Simulation summary

DFT-HSE06 predicts that AuTlBr4 (No. 12) (ε_biax = -0.75% in the (010) plane) has a calculated minimum direct band gap of 1.622 eV. r2SCAN+D3(BJ) predicts that CsH2As (No. 38) has a cell volume per atom of 23 Å³ per atom. DFT-r2SCAN gives SrSn (Cmcm) an electron-phonon coupling strength λ of 0.241 and an electron mean free path (EMFP) at 300 K of 10.08 nm. r2SCAN+rVV10 gives magnetite (Fe3O4) (No. 227) (pressurized to 15 GPa) an electronic density of states near the Fermi level (within about 0.4 eV) of 0.418 states/eV per atom and a spin polarization around the Fermi energy of -98.21 %.